Computed values

1. orthorhombic ordered Zr2Al0.75In0.25 (Imm2): DFT (r2SCAN) formation energy -0.39 eV/atom
2. Co4NiCu2 (C2/m): DFT (r2SCAN) formation energy 0.07 eV/atom
3. TaNb2VN4 (P3m1): DFT (r2SCAN) formation energy -1.29 eV/atom
4. trigonal TiNi2Si6 (P-3m1): vdW-DF (remark: doubtful: it includes the strain energy of another functional's geometry) formation energy -0.10 eV/atom